crystal & system & functional & remark & E_seg relative to a substitutional site in bulk HfO2 (negative if bound) [eV] \\
\hline
lanthanum replacing Hf at the (-111) twin boundary in monoclinic HfO2 & Hf-site substitution at 0.6 Å from the boundary plane, charge -1, 1.32 nm² per solute atom & DFT-r2SCAN & not checked against measurements; no finite-size charge correction; the two grains differ in potential & -0.26 \\